| formula | case | theory | remark | result |
|---|---|---|---|---|
| a-HfO$_2$ with an OH site density of 6.7 sites/nm² | reaction O-H* + HfCp(OMe)3 → O-Hf(C5H5)(OMe)2* + MeOH (HfCp(OMe)3 = (cyclopentadienyl)trimethoxohafnium) at a full inhibitor layer of butanethiol (bound by BuSH + OH* → C4H9S* + H2O; 3.3 per nm²), less one molecule per cell,, cell footprint 1.19 nm² | optB88-vdW//r²SCAN+rVV10 | not checked against measurements; one patch of a glass that a learned potential made | transition-state energy (relative to the separated reactants) -1.00 eV; activation barrier (from the adsorbed state) 0.62 eV; shift of the transition-state energy by the inhibitor (inhibited less uninhibited surface, each at its best site) 0.86 eV; reaction energy (from the separated reactants to the adsorbed products) -1.34 eV; reaction energy (from the separated reactants to the separated products) -0.78 eV |
| Cu(111) (clean surface) | reaction [C5HF6O2]* + HfCl4 → Cl* + [C5HF6O2]HfCl3* at a full inhibitor layer of hexafluoroacetylacetone (enol) (bound by Hhfac → C5HO2F6* + ½ H2; 2.7 per nm²), 1.48 nm² surface unit cell, gas-phase pressure of 10 Pa | transition-state theory on optB88-vdW//r²SCAN+rVV10 | not checked against measurements; a higher saddle may lie on the way; from a constrained structure, not a true saddle; the top may be a constrained point on the way into the layer; with estimated vibrations | log10 of the rate constant of the reaction from the adsorbed state in s⁻¹ (250 °C) 7.1; log10 of the reaction probability per collision (250 °C) -5.5 |